Calculated properties

When an O vacancy with added N near the interface of monoclinic HfO<sub>2</sub>(001) on amorphous SiO<sub>2</sub> (interface 2, 0.5 Å deep in the monoclinic HfO<sub>2</sub>) is calculated with TASK (remark: one site in one model; involves a charge at which the stack's own anions bond to each other; the same calculation in HSE06 missed its lab check), the E(+2/+1) − E<sub>v</sub>, m-HfO<sub>2</sub> is 0.37 eV, the E(+2/0) − E<sub>v</sub>, m-HfO<sub>2</sub> is 0.43 eV and the E(+1/0) − E<sub>v</sub>, m-HfO<sub>2</sub> is 0.48 eV.